DFT results

According to HISS, Co5CuAl6 (Cmmm) has a computed Eg of 0.00 eV. According to DFT-PBEsol, PbAl8 (I4/mmm) (at the lattice parameters of Al8Ge) has a computed Eg of 0.00 eV. At the GLLB-SC level, ordered Cd0.75Mg0.125Zn0.125S0.75Se0.25 (Fmm2) (biaxially strained by +1.2% in the (010) plane) shows a computed Eg of 2.18 eV. According to DFT-HSE06, La4Ru4AlGa (C2) (-1.2% biaxial strain in the (100) plane) has a computed Eg of 0.00 eV. According to DFT-HSE06, Hf2NbCr3N6 (P3m1) (under 2.5 GPa) has a computed Eg of 0.00 eV. At the GW (G0W0 from PBEsol) level, LiF2H (R-3m) (biaxially strained by +3% in the (11-20) plane) shows a computed Eg of 12.38 eV. At the rVV10 level, GaHg3Sr4 (Pmm2) shows a computed Eg of 0.00 eV. At the DFT-HSE06 level, ordered Ru2Si0.5Ge0.5 (Pmc21) shows a computed Eg of 0.00 eV. At the SG4 level, C4H9N5 (C2/c) (biaxially strained by -0.5% in the (001) plane) shows a computed Eg of 5.18 eV. According to DFT-HSE06, ordered Mg0.375Zn0.625S0.75Se0.25 (P3m1) (at the lattice parameters of Cd3Zn5S6Se2) has a computed Eg of 2.64 eV. According to HSE06+D3(BJ), potassium hexabromopalladate(IV) (R-3) has a computed Eg of 1.42 eV. At the HSE12 level, Ga2MgTe4 (Ama2) shows a computed Eg of 1.22 eV. At the DFT-PBEsol level, ordered Ga0.125Al0.875P0.25As0.75 (Pm) (+2% biaxial strain in (100), no Poisson relaxation) shows a computed Eg of 1.16 eV. At the DFT-r2SCAN level, RuScC2 (P4/nmm) (at the lattice parameters of ScFeC2) shows a computed Eg of 0.00 eV. At the DD-PBE0 level, C10H18Br2N4S2Sn (P-1) (under 1 GPa) shows a computed Eg of 5.57 eV. According to MS2, CoVGe (Pnma) (biaxially strained by -2.4% in the (001) plane) has a computed Eg of 0.00 eV. At the DFT-HSE06 level, Al2SrCa2As4 (C2/m) (applied [001]–[010] shear of +6.75%) shows a computed Eg of 0.58 eV. At the DFT-PBEsol level, Sc2Sn3Se3Te3 (C2/m) shows a computed Eg of 0.00 eV. According to HISS+SOC, Ge2Sn2Se3Te (Amm2) has a computed Eg of 0.55 eV. According to DFT-HSE06, ordered La2Co2Al0.5Ga0.5 (C2) (remark: doubtful: it relaxed to a cell whose proportions differ from the given one's by over 8%) has a computed Eg of 0.00 eV. At the DFT (LDA) level, SnVO4 (I41md) (parallel spin alignment) (remark: doubtful: the cell isn't fully relaxed) shows a computed Eg of 0.00 eV. According to DFT-PBEsol, Cu6Ni (C2/m) (uniaxial strain ∥ [010]: -0.75%) has a computed Eg of 0.00 eV. At the DFT-HSE06 level, ZnCu2GeTe4 (C2) shows a computed Eg of 0.57 eV. At the TPSSh level, strontium peroxide (Pnma) (biaxially strained by -0.8% in the (001) plane) shows a computed Eg of 4.03 eV. At the DFT-HSE06 level, Mg2MnN3 (P-1) shows a computed Eg of 2.05 eV. At the DFT-HSE06 level, CaZrO3 (I4/mcm) shows a computed Eg of 5.42 eV. At the PBEsol0 level, ordered Mg0.25Zn0.75S0.75Te0.25 (P3m1) (applied [0001]–[1-100] shear of +6.75%) shows a computed Eg of 1.91 eV. At the DFT-r2SCAN level, Tl2In2SbTe3 (Imm2) shows a computed Eg of 0.00 eV. According to DFT-HSE06, Ag2CdGeSSe3 (Cm) has a computed Eg of 1.07 eV. At the DFT-r2SCAN level, ordered Cu2Zn0.5Hg0.5SnSe2Te2 (Amm2) shows a computed Eg of 0.00 eV. According to DFT (LDA), ordered CaTe0.75S0.25 (Pm-3m) (at the lattice parameters of Sr4Te3S) has a computed Eg of 1.89 eV. At the AM05 level, In2LiAgTe4 (I-4) shows a computed Eg of 0.88 eV.